Calculated properties

Ti₅Pt₃ [No. 193] by PBEsol -> bulk resistivity times mean free path, ρ_0λ 18.2 10⁻¹⁶ Ω m², (ρλ)_min (best transport axis) 10.2 10⁻¹⁶ Ω m², resistivity times electron mean free path along the axis where the product is largest 29.7 10⁻¹⁶ Ω m², current spin polarization P (majority minus minority) 0.00 %
sulvanite Cu₃NbTe₄ by r2SCAN -> D_calc 6.22 g/cc, decomposition energy ΔE_d (compound minus competing phases) -101 meV per atom, cohesive energy per atom 3.76 eV atom⁻¹
ZrNb3O6 [R-3] by r²SCAN with the gap of HSE06, with independent particles -> 365 nm k value of the film 1.12, film n at 365 nm 3.57
L12 PtAu₃ by r2SCAN -> D_calc 19.30 g/cc, decomposition energy ΔE_d (compound minus competing phases) 31 meV per atom, cohesive energy per atom 3.96 eV atom⁻¹, density of states at the Fermi energy 0.40 per eV per atom